Computed values

When a surface Al atom (bonded to 5 O; 0.7 Å below the adsorbate-free surface's top heavy atom) beside reacted InMe3 (split into CH3In (on O) and 2 × CH3 (on Al)) on clean α-Al$_{2}$O$_{3}$(0001) surface (adsorbate coverage of 0.73 per nm²) is calculated with HSE06 ΔSCF on r²SCAN+rVV10 geometries (remark: its lab check passed, but had no case like this; its calibration, in a metal, may not carry over; other products may be lower), the Al 2p3/2 BE (vs. E$_{vac}$ of the adsorbate-free surface, one-point calibration to experiment) is 78.45 eV.